Computed values

## bare Mo(110), reaction MoCl5 → MoCl4* + Cl* at a full inhibitor layer of ethanethiol (bound by EtSH → C2H5S* + ½ H2; 5.9 per nm²), 1.54 nm² cell, gas at 10 Pa
transition-state theory on optB88-vdW//r²SCAN+rVV10 results
remark: not checked against measurements; each molecule is taken to wait as the bound ion; from a constrained structure, not a true saddle; the adsorbed precursor is ionized, so this holds only at about one per cell; the inhibitors move aside, over an unknown barrier; the top may be a constrained point on the way into the layer; with estimated vibrations
lg(k/s⁻¹) for the reaction starting from the adsorbed state, 400 °C: 0.0

## w-aluminum nitride, La atom occupying an Al lattice site (La_Al), defect charge q = 0, n_def = 1 × 10^20 cm^-3, orientation-averaged
PBEsol (partly with r²SCAN force constants) + T-matrix and Boltzmann transport results
remark: the same calculation in r2SCAN missed its lab check; from a small supercell, whose images affect the defect strongly
LTC at 300 K with a 20 nm boundary MFP: 26.9 W/(m K)
LTC at 300 K with a 100 nm boundary MFP: 52.7 W/(m K)
LTC at 300 K with a 1000 nm boundary MFP: 74.8 W/(m K)

## BaAl₂Ge₂ in #139, crystal structure from r2SCAN
r²SCAN + SOC + Boltzmann transport with a constant mean free path results
remark: the same calculation in r2SCAN missed its lab check
effective carrier density derived from the magnitude of the averaged Hall coefficient at 295 K: 0.475 ×10²² cm⁻³
295 K Hall mobility per nm of MFP: 2.30 cm2/V·s

## additional O atom in a-Ta₇₅Si₂₅, in one cell, at the most stable site, with nearby atoms Ta 2.11, Ta 2.11, Ta 2.14, Ta 2.16, Ta 2.16 Å away, without zero-point energy
PBEsol on rescaled r²SCAN geometries results
remark: not checked against measurements; the glass itself settled at a site, which makes this unsure; a learned potential made the glass
E_sol (most stable site, per atom, vs. triplet O₂ gas): -4.04 eV